rev-vdW-DF2 predicts that Rh(acac)3 adsorbed on Rh(211) precovered with 1.1 acac per nm² (1.78 nm² cell, acac: acetylacetonate) (remark: this method missed its lab check on clean surfaces) has a binding energy to the surface (negative if bound) of -2.68 eV and a shift in adsorption energy vs. the clean surface (positive if weaker) of 0.14 eV.

r2SCAN+rVV10//rev-vdW-DF2 predicts that TiBr4* on Si-terminated C54-TiSi2(111) precovered by H* at 17.6 nm⁻² (cell cross-section 1.36 nm^2) (remark: the same calculation in rev-vdW-DF2 missed its lab check on clean surfaces; the surface itself rearranges; an adsorbed state may be short-lived; the layer has a lower arrangement that the search missed; the search may have missed a lower arrangement of the layer; may include a further rebuilding of the surface) has a binding energy to the surface (negative if bound) of -0.53 eV.

optB88-vdW//rev-vdW-DF2 gives atomic I adsorbed on Si-terminated tetragonal MoSi2(112) precovered with 14.5 O per nm² (1.24 nm² cell) (remark: the same calculation in rev-vdW-DF2 missed its lab check on clean surfaces; the surface itself rearranges; the layer rearranges into a lower form than its reference; the layer has a lower arrangement that the search missed; may include a further rebuilding of the surface) a binding energy to the surface (negative if bound) of -3.61 eV and a shift in adsorption energy vs. the clean surface (positive if weaker) of -0.88 eV.

RPBE-D3//r2SCAN+rVV10 gives O3 adsorbed on α-quartz SiO2(10-10) with 7.6 vicinal silanol groups per square nanometre (associative (non-dissociative) adsorption at 0.76 nm⁻²) (remark: the same calculation in r2SCAN+rVV10 missed its lab check) a ΔE_ads (negative means binding) of -0.15 eV.

HSE06-D3//r2SCAN+rVV10 gives SiH3(NMe2) adsorbed on bare monoclinic WO3(001) (associative (non-dissociative) adsorption at 0.92 nm⁻²) (remark: not checked against measurements; at best metastable, as a reacted form is lower in r2SCAN+rVV10) a ΔE_ads (negative means binding) of -1.03 eV.

RPBE-D3//r2SCAN+rVV10 predicts that HfI4 adsorbate on Si(111) with a complete Si–H termination layer (associative (non-dissociative) adsorption at 0.87 nm⁻²) (remark: not checked against measurements) has a ΔE_ads (negative means binding) of -0.48 eV.

r2SCAN+rVV10//rev-vdW-DF2 predicts that Ir(CH2CHCH2)(CO)3 adsorbed on Ir(211) with a precoverage of 7.7 NH nm⁻² (cell cross-section 1.82 nm^2) (remark: the same calculation in rev-vdW-DF2 missed its lab check on clean surfaces; an adsorbed state may be short-lived; it may split as it lands) has a binding energy to the surface (negative if bound) of -3.80 eV and a shift in adsorption energy vs. the clean surface (positive if weaker) of 0.92 eV.

rev-vdW-DF2 predicts that N(CH3)3 adsorbed on Al/Cu-terminated θ-CuAl2(101) (remark: this method missed its lab check) has a binding energy to the surface (negative if bound) of -1.04 eV and a reaction energy to form it from the gases CH4, NH3 and H2 of 1.58 eV.